| Formula | System | Functional | Remark | Result |
|---|---|---|---|---|
| amorphous MoO3 with 4.1 OH per nm² (a model of molybdenum's native oxide) | reaction Mo(PhEt)2 → C16H19Mo* + H* (by C-H scission; Mo(PhEt)2 = bis(ethylbenzene)molybdenum), 1.46 nm² cell | HSE06-D3(BJ)//r2SCAN+rVV10 | not checked against measurements; one patch of a glass that a learned potential made | energy change of reaction from isolated reactants to adsorbed products -0.92 eV |
| pristine Cu(100) | reaction Ru(tmm)(CO)3 → Ru(tmm)(CO)2* + CO* (Ru(tmm)(CO)3 = tricarbonyl(trimethylenemethane)ruthenium), supercell area of 1.01 nm² | r2SCAN+rVV10 | not checked against measurements | adsorbed-product state energy with respect to the isolated reactants (with annealing of the surface) -2.16 eV |
| wurtzite-type CoO(0001) surface with a bridging OH coverage of 5.7 nm⁻² (model of the native oxide of Co) | reaction Ru(tmm)(CO)3 → C7H5O3Ru* + H* (by C-H scission, and then H2O leaves to the gas; Ru(tmm)(CO)3 = tricarbonyl(trimethylenemethane)ruthenium) at a full inhibitor layer of aniline (bound by aniline + OH* → C6H6N* + H2O; 3.6 per nm²), supercell area of 1.40 nm² | rev-vdW-DF2//r2SCAN+rVV10 | not checked against measurements; other bonds change too; this method nearly closes the oxide's gap | energy change of reaction from isolated reactants to adsorbed products 0.85 eV |
| bare W(110) | reaction WF6 → WF5* + F* at a full inhibitor layer of acetylacetone (enol) (bound by Hacac → C5H7O2* + ½ H2; 2.7 per nm²), 1.48 nm² cell | rev-vdW-DF2//r2SCAN+rVV10 | not checked against measurements; the inhibitors move aside, over an unknown barrier | energy change of reaction from isolated reactants to adsorbed products 0.88 eV |
| bare TaN(100), cubic phase, distorted | reaction Mo(C6H6)2 → Mo(C6H6)* + C6H6*, supercell area of 1.54 nm² | r2SCAN+rVV10 | not checked against measurements; a structure isn't fully relaxed; the ideal slab's distortion is peculiar to this cell | energy change of reaction from isolated reactants to adsorbed products -4.02 eV |
| amorphous WO<sub>3</sub> slab with a surface OH density of 4.1 per nm², modeling the native oxide on tungsten | reaction Ru(tmm)(CO)3 → Ru(tmm)(CO)2* + CO (Ru(tmm)(CO)3 = tricarbonyl(trimethylenemethane)ruthenium) at a full inhibitor layer of 3-hexyne (bound by hexyne + H* → C6H11*; 2.7 per nm²), supercell area of 1.46 nm² | optB88-vdW//r2SCAN+rVV10 | not checked against measurements; one patch of a glass that a learned potential made | energy change of reaction from isolated reactants to adsorbed products 1.10 eV; energy of the separated products relative to the separated reactants 1.24 eV |
| aminated m-HfO<sub>2</sub>(001) slab carrying bridge-bonded NH<sub>2</sub> (3.8 nm⁻²) and bridge-bonded OH (3.8 nm⁻²) | reaction Ru(tmm)(CO)3 → Ru(tmm)(CO)2* + CO (Ru(tmm)(CO)3 = tricarbonyl(trimethylenemethane)ruthenium), supercell area of 1.06 nm² | rev-vdW-DF2//r2SCAN+rVV10 | not checked against measurements; the slab has a lower form | energy change of reaction from isolated reactants to adsorbed products 0.75 eV; energy of the separated products relative to the separated reactants 1.04 eV; energy of the separated products relative to the separated reactants, with surface annealing 0.92 eV; ΔE<sub>des</sub> (gaseous product) 0.29 eV |
| TiN(100) (clean surface) | reaction InMe3 → InMe2* + Me* (InMe3 = trimethylindium) at a full inhibitor layer of butanethiol (bound by BuSH → C4H9S* + ½ H2; 5.6 per nm²), less one molecule per cell,, supercell area of 1.78 nm² | r2SCAN+rVV10 | not checked against measurements; other bonds change too; the inhibitors move aside, over an unknown barrier; the reference layer relaxed to a lower form | energy change of reaction from isolated reactants to adsorbed products -0.06 eV |
| amorphous Al2O3 with 7.2 OH per nm², carrying the product of O-H* + MoCp2H2 → O-MoH2(C5H5)* + CpH | reaction MoH2(C5H5)* + H2 → MoH3* + CpH, 1.11 nm² cell | HSE06-D3(BJ)//r2SCAN+rVV10 | not checked against measurements; one patch of a glass that a learned potential made; the slab has a lower form | energy change of reaction from isolated reactants to adsorbed products 0.53 eV; energy of the separated products relative to the separated reactants 2.98 eV; energy of the separated products relative to the separated reactants, with surface annealing 2.58 eV; ΔE<sub>des</sub> (gaseous product) 2.45 eV |
| hydroxylated rutile SnO<sub>2</sub>(110) surface, terminal OH density 4.7 nm⁻² and bridging OH density 4.7 nm⁻² | reaction O-[C3H9Si]* + HfCl4 → O-HfCl3* + [C3H9Si]Cl at a full inhibitor layer of (dimethylamino)trimethylsilane (bound by SiMe3(NMe2) + H* → SiC3H9* + C2H7N; 2.3 per nm²), supercell area of 1.29 nm² | r2SCAN+rVV10 | not checked against measurements; sensitive to the slab's thickness | energy change of reaction from isolated reactants to adsorbed products -0.23 eV; energy of the separated products relative to the separated reactants -0.25 eV |
| amorphous SiO<sub>2</sub> film surface with an areal OH density of 4.1/nm² | reaction O-H* + Cu(dmap)2 → O-Cu(dmap)* + Hdmap (Cu(dmap)2 = bis(1-dimethylamino-2-propoxo)copper) at a full inhibitor layer of (dimethylamino)trimethylsilane (bound by SiMe3(NMe2) + H* → SiC3H9* + C2H7N; 2.8 per nm²), less one molecule per cell,, supercell area of 1.45 nm² | rev-vdW-DF2//r2SCAN+rVV10 | not checked against measurements; one patch of a glass that a learned potential made; the slab has a lower form | energy of the separated products relative to the separated reactants 0.34 eV |
| amorphous Si3N4 with 4.3 NH2 and 4.3 NH per nm² | reaction N-H* + Si(NCO)4 → N-Si(NCO)3* + HNCO, 1.16 nm² cell | r2SCAN+rVV10 | not checked against measurements; its edge-sharing tetrahedra may be unusually reactive; one patch of a glass that a learned potential made; the slab has a lower form | energy change of reaction from isolated reactants to adsorbed products -1.40 eV; energy of the separated products relative to the separated reactants -0.83 eV; ΔE<sub>des</sub> (gaseous product) 0.58 eV |
| amorphous Ta2O5 with 4.7 OH per nm², carrying the product of O-H* + Ru(acac)2(CO)2 → O-Ru(acac)(CO)2* + Hacac | reaction Ru(acac)(CO)2* + H2 → RuH(CO)2* + Hacac, supercell area of 1.27 nm² | r2SCAN+rVV10 | not checked against measurements; one patch of a glass that a learned potential made; the precursor's own reaction is doubtful; the reference surface relaxed to a lower form; the slab has a lower form | energy change of reaction from isolated reactants to adsorbed products 0.23 eV; energy of the separated products relative to the separated reactants 1.01 eV; ΔE<sub>des</sub> (gaseous product) 0.78 eV |
| Si0.5Ge0.5(100), with OH on each dimer's Si and H on its Ge, on alternate sides of the row | reaction O-H* + HfCl4 → O-HfCl3* + HCl, 1.22 nm² cell | r2SCAN+rVV10 | not checked against measurements; one random arrangement of the alloy | energy change of reaction from isolated reactants to adsorbed products -0.84 eV; energy of the separated products relative to the separated reactants -0.36 eV; ΔE<sub>des</sub> (gaseous product) 0.47 eV |
| pristine Mo(110) | reaction MoO2Cl2 → MoO2Cl* + Cl* at a full inhibitor layer of iodoethane (bound by EtI → C2H5* + I*; 2.6 per nm²), supercell area of 1.54 nm² | rev-vdW-DF2//r2SCAN+rVV10 | not checked against measurements; the inhibitors move aside, over an unknown barrier | energy change of reaction from isolated reactants to adsorbed products -2.98 eV |
| pristine Ru(0001) | reaction [C2H5S]* + Ru(tmm)(CO)3 → [C2H5S]Ru(tmm)(CO)2* + CO (Ru(tmm)(CO)3 = tricarbonyl(trimethylenemethane)ruthenium) at a full inhibitor layer of diethyl sulfide (bound by Et2S → C2H5S* + C2H5*; 2.5 per nm²), supercell area of 1.57 nm² | r2SCAN+rVV10 | not checked against measurements | energy change of reaction from isolated reactants to adsorbed products -0.48 eV |
| NiSi(010) without adsorbates, in the Pnma convention that takes b as the shortest axis | reaction Hf(NMe2)4 → C8H23HfN4* + H* (by C-H scission; Hf(NMe2)4 = tetrakis(dimethylamido)hafnium) at a full inhibitor layer of butanethiol (bound by BuSH → C4H9S* + H*; 4.4 per nm²), supercell area of 1.13 nm² | optB88-vdW//r2SCAN+rVV10 | not checked against measurements; a product has no bond to the surface, and might desorb; the slab has a lower form | energy change of reaction from isolated reactants to adsorbed products 0.72 eV |
| Si(100)-(2×1), with one H on each dimer atom, carrying the product of Si-H* + MoO2Cl2 → Si-MoO2Cl* + HCl (with one of its O inserted into a bond of the surface) | reaction MoOCl(μ-O)* + H2 → MoHO(μ-O)* + HCl, supercell area of 1.18 nm² | r2SCAN+rVV10 | not checked against measurements; a structure isn't fully relaxed; the precursor's own reaction is doubtful | energy change of reaction from isolated reactants to adsorbed products 0.94 eV; energy of the separated products relative to the separated reactants 1.53 eV |
| hydroxylated hexagonal La<sub>2</sub>O<sub>3</sub>(0001) (10.0 OH/nm²) | reaction HfCl4 → HfCl3* + Cl* at a full inhibitor layer of butanethiol (bound by BuSH + OH* → C4H9S* + H2O; 5.8 per nm²), less one molecule per cell,, supercell area of 1.20 nm² | ωB97M-V//r2SCAN+rVV10 | not checked against measurements; other bonds change too; the inhibitors move aside, over an unknown barrier; the slab has a lower form; the surface has many forms, and lower ones may exist | energy change of reaction from isolated reactants to adsorbed products -1.54 eV |
| pristine Pt(111) | reaction Hf(MeCp)2Me(OMe) → C14H19HfO* + H* (by C-H scission; Hf(MeCp)2Me(OMe) = methoxo(methyl)bis(methylcyclopentadienyl)hafnium), supercell area of 1.07 nm² | RPBE//r2SCAN+rVV10 | not checked against measurements; its electronic state is in doubt | energy change of reaction from isolated reactants to adsorbed products 0.49 eV |
| Cu<sub>2</sub>O(100) model of the Cu native oxide, with 5.6 bridging OH sites per nm² | reaction [C5H7O2]* + HfCl4 → Cl* + [C5H7O2]HfCl3* at a full inhibitor layer of acetylacetone (enol) (bound by Hacac + OH* → C5H7O2* + H2O; 2.8 per nm²), less one molecule per cell,, supercell area of 1.43 nm² | rev-vdW-DF2//r2SCAN+rVV10 | not checked against measurements; in the adsorbed product the ligand only bridges to the surface | energy change of reaction from isolated reactants to adsorbed products -1.08 eV |
| OH-functionalized 4H-SiC(0001) with one group on each top-layer Si atom | reaction O-H* + Hf(OtBu)4 → O-Hf(OtBu)3* + tBuOH (Hf(OtBu)4 = tetrakis(tert-butoxo)hafnium), supercell area of 1.80 nm² | HSE06-D3(BJ)//r2SCAN+rVV10 | not checked against measurements; on the hexagonally stacked one of this polytype's two terraces | energy of the separated products relative to the separated reactants -1.52 eV |
| bare (001) face of TiSi<sub>2</sub> in the C54 structure (Strukturbericht notation) | reaction Ru(acac)3 → C15H20O6Ru* + H* (by C-H scission; Ru(acac)3 = tris(acetylacetonato)ruthenium), supercell area of 1.57 nm² | rev-vdW-DF2//r2SCAN+rVV10 | not checked against measurements; other bonds change too; the slab has a lower form | energy change of reaction from isolated reactants to adsorbed products -5.44 eV |
| ZnO(0001) (wurtzite, hydroxylated, bridging OH 5.6/nm²) | reaction O-H* + HfCl4 → O-HfCl3* + HCl at a full inhibitor layer of (dimethylamino)trimethylsilane (bound by SiMe3(NMe2) + H* → SiC3H9* + C2H7N; 2.8 per nm²), less one molecule per cell,, supercell area of 1.44 nm² | HSE06-D3(BJ)//r2SCAN+rVV10 | not checked against measurements; the polar slab has an unscreened field | energy of the separated products relative to the separated reactants -2.42 eV |
| pristine Co(0001) | reaction Ru(cymene)(chd) → Ru(cymene)* + chd* (Ru(cymene)(chd) = (1,3-cyclohexadiene)(p-cymene)ruthenium), supercell area of 1.47 nm² | RPBE//r2SCAN+rVV10 | not checked against measurements | adsorbed-product state energy with respect to the isolated reactants (with annealing of the surface) 0.07 eV |
| amorphous InGaZnO<sub>4</sub> film surface with an areal OH density of 6.9/nm² | reaction Ru(dmbd)(CO)3 → RuC9H10O3* (in which its C bonds to the surface's O; Ru(dmbd)(CO)3 = tricarbonyl(2,3-dimethylbutadiene)ruthenium), supercell area of 1.16 nm² | optB88-vdW//r2SCAN+rVV10 | not checked against measurements; one patch of a glass that a learned potential made; the slab has a lower form | energy change of reaction from isolated reactants to adsorbed products -0.64 eV |